DFT results

compound & symmetry & theory & bulk modulus K [GPa] \\
\hline
scandium bismuth oxide (Sc₆BiO₁₂) & R3̄ & MACE-MPA-0 (machine-learned potential) & 142 \\
ordered Ga₀.₁₂₅Al₀.₈₇₅P₀.₈₇₅As₀.₁₂₅ & Cm & PBEsol & 85 \\